ThTe2Se (Cmcm) / r2SCAN+rVV10 / formation energy: -1.24 eV per atom
ThNF (P-3m1) / r2SCAN, of the electrons alone, at long wavelengths / refractive index anisotropy (Δn): 0.317 / n: 2.178
CaPd3Ga2 (P6/mmm) / r2SCAN meta-GGA / magnetic moment per atom: 0.00 μB/atom
ThSiO4 (I41/amd), temperature: 600 / Boltzmann equation in PBEsol / average lattice thermal conductivity at 600 K from the Boltzmann transport equation (PBEsol): 7.06 W m-1 K-1 / smallest principal value of the PBEsol BTE lattice thermal conductivity tensor at 600 K: 6.59 W m-1 K-1 / PBEsol-BTE phonon thermal conductivity anisotropy factor (maximum/minimum) at T = 600 K: 1.21 / average phonon linewidth-to-frequency ratio at 600 K from the Boltzmann transport equation with PBEsol: 2.3 % / coherence fraction κ_C/κ_L at 600 K (PBEsol, BTE): 6 %